First-principles data

A surface Ru atom (bonded to 2 H and 9 Ru, and to F of the adsorbate; level with the adsorbate-free surface's top heavy atom; one of 3 alike) beside reacted F2 (split into HF (with H from the slab, with no bond to the surface) and F (on Ru)) on Ru(0001), with a full layer of H in fcc hollows (coverage 0.99 per nm²) was studied in r2SCAN+rVV10 (remark: other products may be lower), where its bond length Ru-H equals 1.90 Å, its shortest bond length Ru-Ru equals 2.59 Å, its longest bond length Ru-Ru equals 2.74 Å and its bond length Ru-F (to the adsorbate) equals 2.29 Å.